First-principles data

Within DD-r2SCANH with spin-orbit coupling, Zn2GaPN4 [I-42m] is found to have a DD-r²SCANH E$_g$(min. direct) − E$_g$(fundamental) of 0.48 eV.
orthorhombic CsV$_2$O$_5$ [No. 40] was studied in r2SCAN+U, where its net magnetization equals 0.0 μ_B/atom.